V_O with 2 added F near the a-SiO2/a-InGaZnO4 interface, at a depth of 5.6 Å in amorphous SiO2 from interface 1 / HSE06 (remark: one site in one model; not checked against measurements) / binding energy (positive if bound) relative to 2 free F atoms (charge +1 before and after): 7.84 eV / binding energy (positive if bound) relative to 2 free F atoms (charge 0 before and after): 10.04 eV / binding energy (positive if bound) relative to 2 free F atoms (Fermi level at mid-gap of amorphous InGaZnO4): 5.70 eV / binding energy (positive if bound) relative to 2 free F atoms (Fermi level at the CBM of amorphous InGaZnO4): 8.19 eV
V_O with 2 added F near the a-HfO2/a-InGaZn4O7 interface, at a depth of 0.6 Å in amorphous InGaZn4O7 from interface 1 / HISS (remark: one site in one model; not checked against measurements) / binding energy (positive if bound) relative to 2 free F atoms (charge 0 before and after): 10.60 eV
V_O with 2 added F near the a-HfO2/a-InGa3Zn2O8 interface, at a depth of 6.3 Å in amorphous InGa3Zn2O8 from interface 1 / HISS (remark: one site in one model; not checked against measurements) / binding energy (positive if bound) relative to 2 free F atoms (charge 0 before and after): 8.86 eV / binding energy (positive if bound) relative to 2 free F atoms (Fermi level at the CBM of amorphous InGa3Zn2O8): 8.86 eV
V_O with 2 added F near the a-Al2O3/a-InGaZn4O7 interface, at a depth of 2.2 Å in amorphous InGaZn4O7 from interface 1 / HSE06 (remark: one site in one model; a lower structure may be missing; not checked against measurements) / binding energy (positive if bound) relative to 2 free F atoms (Fermi level at the VBM of amorphous InGaZn4O7): 5.17 eV / binding energy (positive if bound) relative to 2 free F atoms (Fermi level at mid-gap of amorphous InGaZn4O7): 7.64 eV
V_O with 2 added F near the a-Al2O3/a-In3GaZn2O8 interface, at a depth of 0.4 Å in amorphous Al2O3 from interface 1 / HISS (remark: one site in one model; a lower structure may be missing; not checked against measurements) / binding energy (positive if bound) relative to 2 free F atoms (Fermi level at the VBM of amorphous In3GaZn2O8): 2.40 eV / binding energy (positive if bound) relative to 2 free F atoms (Fermi level at mid-gap of amorphous In3GaZn2O8): 5.58 eV / binding energy (positive if bound) relative to 2 free F atoms (Fermi level at the CBM of amorphous In3GaZn2O8): 8.77 eV